Calculated properties

compound & space group & theory & static refractive index n(0) & high-frequency dielectric constant & n(589 nm) & double refraction at long wavelengths & Δn(589 nm) & νd \\
\hline
SrY2PtO5 & P4/mbm & r2SCAN shifted to the HSE06 gap & 2.14 & 4.60 & 2.20 & 0.051 & 0.059 & 29 \\